Calculated properties

## PrCoO3 [#62]
r²SCAN+U results
heat of formation: -2.48 eV atom⁻¹

## Mn2VSbO6 [#14]
r²SCAN+U results
heat of formation: -2.04 eV atom⁻¹